At the r2SCAN+rVV10 level, AlSbSe4 (space group C2/m) (at 300 K) shows a median mean free path of heat-carrying phonons of 39 nm, a median group velocity of heat-carrying phonons of 2.4 km s⁻¹ and a median heat-carrier lifetime of 13 ps.
At the r²SCAN level, Eu2GeOsO8 (space group C2) (at 600 K) shows a median mean free path of heat-carrying phonons of 12 nm, a median group velocity of heat-carrying phonons of 2.5 km s⁻¹ and a median heat-carrier lifetime of 4.1 ps.